First-principles data

formula, space group, case, theory, remark, surface formation energy [J m-2]
hexagonal Hf6GeAs2(10-10) slab, P-62m, 12.4 Å thick film, PET-OMat-S (machine-learned potential), -, 1.45
CdSb2, P-3m1, "(0001) surface, 21.9 Å film", PET-MAD-S 1.6 (machine-learned potential), -, 0.93
monoclinic Sn4Pb2S3Se3(110) slab, P2/m, 7.2 Å thick film, GGA-PBEsol, -, 0.36
hexagonal In3AuCa3Ge2(10-10) slab, P-62m, 12.7 Å thick film, r²SCAN, -, 0.84
monoclinic ULi2Br6(110) slab, C2/m, 11.3 Å thick film, HISS, doubtful: it includes the strain energy of another functional's geometry, 0.01
orthorhombic KRb2OCl(100) slab, Cmcm, 8.2 Å thick film, SevenNet-l3i5 (machine-learned potential), -, 0.24
Co2Al5, R-3m, "(11-20) surface, 4.1 Å film", GGA-PBEsol, -, 1.65
K2NaRhF6, Fm-3m, "(110) surface, 5.9 Å film", r²SCAN, -, 0.50
NbW2Si6, I4/mmm, "(110) surface, 4.5 Å film", GGA-PBEsol, -, 2.39
rhombohedral TlLaSSe(11-20) slab, R3m, 6.4 Å thick film, r2SCAN+SOC, doubtful: it includes the strain energy of another functional's geometry, 0.67
VCr2Mn, I4/mmm, "(100) surface, 8.0 Å film", PET-OMat-S (machine-learned potential), -, 3.01
Mg2Y3Au2AgIn, Amm2, "(110) surface, 3.8 Å film", HSE, doubtful: it includes the strain energy of another functional's geometry, 1.23
tetragonal AuY2Mg(110) slab, P4/mmm, 7.8 Å thick film, mBEEF, doubtful: it includes the strain energy of another functional's geometry, 1.04
La3FeAu, C2/m, "(010) surface, 5.7 Å film", GGA-PBEsol, -, 0.84
B2CS, I-42d, "(110) surface, 7.3 Å film", GGA-PBEsol, -, 1.91
Pt5Sn, Cmmm, "(010) surface, 11.9 Å film", HSE, doubtful: it includes the strain energy of another functional's geometry, 1.85
orthorhombic KCO2H(100) slab, Cmcm, 8.8 Å thick film, MACE-MPA-0+D3(BJ) (machine-learned potential), -, 0.39
orthorhombic Zn2NiSc3(100) slab, Cmmm, 11.6 Å thick film, N12, doubtful: it includes the strain energy of another functional's geometry, 1.38
PdAuAgIn, I-4m2, "(100) surface, 4.2 Å film", GGA-PBEsol, -, 1.15
CoCrP2, P21/m, "(001) surface, 17.3 Å film", HSE03, doubtful: it includes the strain energy of another functional's geometry, 2.16
monoclinic MoTa5(100) slab, C2/m, 14.7 Å thick film, HSE, doubtful: it includes the strain energy of another functional's geometry, 2.64
rhombohedral Ni2Y2Se(11-20) slab, R-3m, 7.8 Å thick film, r²SCAN, -, 1.37
tetragonal SnFe8(001) slab, I4/mmm, 3.6 Å thick film, r²SCAN, -, 1.97
tetragonal CdAs2 (cadmium diarsenide), P41212, "(001) facet, 15.4 Å thick film", r²SCAN, -, 0.35
rhombohedral Cu6Ag(11-20) slab, R-3, 6.8 Å thick film, EAM (force field), -, 1.30
La2AlSi, Amm2, "(010) surface, 11.2 Å film", HISS+SOC, doubtful: it includes the strain energy of another functional's geometry, 1.21
orthorhombic Ga3In2AsSb4(010) slab, Imm2, 6.6 Å thick film, SevenNet-l3i5 (machine-learned potential), -, 0.39
RhCu3, I4/mmm, "(100) surface, 7.3 Å film", GGA-PBEsol, -, 2.07
Sc2SbSe, Pnma, "(001) surface, 13.4 Å film", optB88-vdW, doubtful: it includes the strain energy of another functional's geometry, 1.39
orthorhombic Ru6ZrSc5(001) slab, Immm, 13.5 Å thick film, PET-OMAD-S (machine-learned potential), -, 2.01
rhombohedral WNb3(0001) slab, R-3m, 3.7 Å thick film, PET-MAD-S 1.6 (machine-learned potential), -, 2.84
orthorhombic Ga2Ni2Sr(001) slab, Fddd, 9.4 Å thick film, GGA-PBEsol, -, 1.51